DFT results

HSE12 predicts that monoclinic NiAgSn$_2$ (space group P2$_1$/m, #11) has a theoretical electronic band gap of 0.00 eV.

HSE06+D3(BJ) predicts that orthorhombic C$_2$N$_2$Te$_3$ (space group Pnma, #62) has a theoretical electronic band gap of 2.30 eV.